DFT results

Task: estimate the PBE+D3 result for cubic potassium hexafluorosilicate in Fm-3m (uniaxial strain ε = -1.6% along [001]).
Answer: energy relative to the unstrained cell 0.563 meV/atom and uniaxial stress, positive in tension -0.373 GPa

Task: estimate the PET-MAD-S 1.6 (machine-learned potential) result for 10H-zinc sulfide (uniaxial strain ∥ [0001]: +4.5%, transverse dimensions constant).
Answer: energy relative to the unstrained cell 16.06 meV/atom and uniaxial stress, positive in tension 5.746 GPa

Task: estimate the GGA-PBEsol result for Li4AlGa3O8 in P1 (-2.4% (001) biaxial strain).
Answer: energy relative to the unstrained cell 6.406 meV/atom and mean in-plane stress, positive in tension -3.662 GPa

Q: What does PET-OMat-S (machine-learned potential) give for VNbO4 in Cmmm (-1% (100) biaxial strain)?
A: The energy relative to the unstrained cell is 3.400 meV/atom and the mean in-plane stress, positive in tension is -4.877 GPa.

Task: estimate the r²SCAN result for HfWO5 in Pm (uniaxial strain ε = +1.2% along [001]).
Answer: energy relative to the unstrained cell 0.556 meV/atom and uniaxial stress, positive in tension 1.050 GPa

Q: What does GGA-PBEsol give for HfZr2NbO8 in P-4m2 (+3% (110) biaxial strain)?
A: The energy relative to the unstrained cell is 21.47 meV/atom and the mean in-plane stress, positive in tension is 10.08 GPa.

Q: What does Stillinger-Weber (force field) give for CdHgZn2S4 in P3m1 (+2% biaxial strain in the (0001) plane, other dimensions held)?
A: The energy relative to the unstrained cell is 10.48 meV/atom and the mean in-plane stress, positive in tension is 3.642 GPa.

Task: estimate the GFN1-xTB (tight binding) result for Ti3NbN4 in I4/mmm (-0.5% (110) biaxial strain).
Answer: energy relative to the unstrained cell 0.518 meV/atom and mean in-plane stress, positive in tension -2.179 GPa